Computed values

r2SCAN+rVV10 gives H₂ adsorbed on OH-terminated amorphous HfO₂ (6.7 OH nm⁻²) (molecular adsorption, coverage 0.84 nm⁻²) (remark: not checked against measurements; one small patch, and a learned potential made the glass) an adsorbate binding energy E_b (more negative = stronger binding) of -0.13 eV. r2SCAN+rVV10 predicts that thiophene adsorbed on bare Cu2O(111) (coverage 0.81 per nm², intact) has an E_def,surf of 0.52 eV, an adsorbate deformation energy of 0.13 eV, an adsorbate-slab interaction energy, excluding deformation energies of -2.04 eV and a nonlocal dispersion contribution to the adsorption energy of -0.42 eV.